Calculations on ZrTiSn₂S₂Se₆ in No. 8 with r2SCAN+D3(BJ) (remark: doubtful: the cell and its end members may not have kept one structure) yield a mixing energy relative to TiSnSSe₃ and ZrSnSSe₃ in the P3m1 structure of 2.413 meV atom⁻¹.